Calculations on Bi2 Ca5 O2 [P4/mmm] ((001) plane strained biaxially by +1.2%) with PET-MAD-S 1.6 (machine-learned potential) yield a volume of 24.7 Å³ per atom.
With r2SCAN, we obtain for Mg1 O4 Ti1 Zn1 [Cm] a volume of 11.7 Å³ per atom.
Calculations on Co2 Pd1 Sn2 [Pmma] with PBEsol yield a density of states within about 0.2 eV of the Fermi level of 0.714 states/eV per atom, a spin polarisation near the Fermi level of -6.16 % and a largest spin moment on one atom of 0.453 μB.
Calculations on Ge1 Si1 V6 [Pm-3] (at p = 6 GPa) with PET-OMat-S (machine-learned potential) yield a volume of 12.8 Å³ per atom.
Calculations on phenanthrene (C14H10) with r2SCAN+D3(BJ) yield a computed band gap of 2.99 eV.
Calculations on Al1 Ga1 In2 N4 [Imm2] (+2% biaxial strain parallel to (001), zero out-of-plane strain) with HSE06 yield a mean distance to the nearest neighbour of 1.986 Å, a shortest distance from Al to its first shell of neighbours of 1.941 Å and a longest distance from Al to its first shell of neighbours of 1.958 Å.
Calculations on C10H8Br2Cl2Bi2Pt [P-1] with r2SCAN (remark: doubtful: it includes the strain energy of another functional's geometry) yield a formation energy of 0.09 eV per atom.
Calculations on Ga7 Ge5 [Cm] with optB86b-vdW (remark: doubtful: it includes the strain energy of another functional's geometry) yield a formation energy of 0.10 eV per atom.
Calculations on As6 Ga1 In7 P2 [Pmm2] ((001) plane strained biaxially by +2%) with B3LYP yield a computed smallest direct gap of 0.585 eV.
Calculations on TePCl [P3m1] (on the lattice of TeAsCl) with DD-PBE0 yield a computed smallest direct gap of 1.299 eV.
With HSE06, we obtain for Al2 As2 Ga3 In1 Sb4 [P1] (P1 ordered phase, 36% dissimilar pairs) a density of 5.057 g/cm³, a mean distance to the nearest neighbour of 2.546 Å, a lattice constant a of 7.411 Å, a lattice constant b of 9.578 Å and a lattice constant c of 9.589 Å.
With r2SCAN, we obtain for Ba2CuB2O6 [R-3m] a net magnetic moment of 0.09 μB per atom.